Calculated properties

r2SCAN predicts that SrCa4O5 (I4/m) has an E_form of -3.2 eV/atom.
HSE06 gives GaGeO3 (P-31m) an E_form of -1.7 eV/atom.
r2SCAN+rVV10 gives Ta2Cr3Si (P63/mmc) an E_form of -0.3 eV/atom.
r2SCAN gives Pr3CdN (I4/mcm) (no spin) an E_form of -0.8 eV/atom.
r2SCAN predicts that Tb3Ni2Ga9 (Immm) has an E_form of -0.6 eV/atom.
r2SCAN+rVV10 gives CsAgTe2 (C2/m) an E_form of -0.6 eV/atom.
PBEsol gives La2HgC2 (I4/mmm) an E_form of 0.0 eV/atom.
r2SCAN predicts that Cu9S5 (R-3m) has an E_form of -0.2 eV/atom.
r2SCAN gives V7(PO4)6 (P-1) an E_form of -2.5 eV/atom.
r2SCAN predicts that ZrPd6Zn (P4/mmm) has an E_form of -0.6 eV/atom.
r2SCAN predicts that Cu2CdGeTeS3 (Cm) has an E_form of -0.4 eV/atom.
r2SCAN+rVV10 gives Mg(SH)I (P63mc) an E_form of -0.9 eV/atom.